Simulation summary

formula  symmetry  system  theory  result
orthorhombic BaPd₂Zn₂  Fmmm, orthorhombic  -  r²SCAN  bulk modulus B 62 GPa
tetragonal Ti₃FeIr₂  P4/mmm, tetragonal  -  PBEsol  V/N 13.9 Å³/atom
orthorhombic strontium peroxide (SrO₂)  Immm, orthorhombic  (010) surface, 10.9 Å slab  TASK  electron affinity χ 0.46 eV
rhombohedral BaRh₂In  R-3m, rhombohedral  (10-10) surface, 4.0 Å slab  r²SCAN  mean NN distance 2.679 angstrom; vertical distance between the film's topmost and bottommost nuclei 3.357 angstrom; smallest interatomic separation 2.462 angstrom